DFT results

Formula, System, Method, Remark, Result
CC(O)CHC(CF)O* → CC(O)CHC(C)O* + F* on Al/Cu-terminated η2-CuAl(001) (axes b < c < a), -, optB88-vdW//rev-vdW-DF2, not checked against measurements; the surface itself rearranges, ΔrE for separately adsorbed species -2.17 eV
α-Al2O3(0001) bearing 15.3 bridging OH per nm² (hydroxylated), "reaction O-H* + SiH3Cl → O-SiH3* + HCl (first ligand exchange), periodic cell with a 1.37 nm² cross section", rev-vdW-DF2//r²SCAN+rVV10, r2SCAN+rVV10 missed its lab check on barriers, Ea (from the adsorbed state) 0.68 eV; saddle-point energy relative to the reactant asymptote 0.26 eV; effective barrier with desorption included (largest climb from any state to a later one along the reaction path) 0.68 eV